{"compound": "Ca₂MgAsP", "space_group": "Cmc2₁, No. 36", "method": "r²SCAN", "calculated least direct gap [eV]": 1.90}
{"compound": "ZnCoF₅", "space_group": "P2₁/c, No. 14", "method": "HSE", "calculated least direct gap [eV]": 4.17}
{"compound": "C7H8Cl3N", "space_group": "P21/c", "method": "HSE", "calculated least direct gap [eV]": 3.98, "calculated band gap with spin-orbit coupling [eV]": 3.90}
{"compound": "C₁₁H₁₁N₃O", "space_group": "P2₁, No. 4", "method": "HSE", "calculated least direct gap [eV]": 3.10, "calculated band gap with spin-orbit coupling [eV]": 3.09}
{"compound": "Ba3Nb6Si4O26", "space_group": "P-62m", "method": "HSE", "calculated least direct gap [eV]": 3.87, "calculated band gap with spin-orbit coupling [eV]": 3.87}
{"compound": "TiGeMoO₆", "space_group": "P-31c, No. 163", "method": "HSE", "calculated least direct gap [eV]": 1.58}
{"compound": "C₁₀H₁₂F₆O₆", "space_group": "P2₁/c, No. 14", "method": "HSE", "calculated least direct gap [eV]": 7.26, "calculated band gap with spin-orbit coupling [eV]": 7.22}
{"compound": "Am₂TiVO₆", "space_group": "C2/m, No. 12", "method": "HSE", "calculated least direct gap [eV]": 0.21}